Computed values

Crystal  Space group  Case  Functional  DOS near E_F (about ±0.4 eV) [states/eV per atom]
trigonal Ga8N3As4Sb  P3m1, No. 156  Si(As) defect (site 2 of 4), doped with 25% silicon  MGGAC  0.127
triclinic Ti3TaNb2Hf2C8  P1, No. 1  -  r2SCAN+SOC  0.253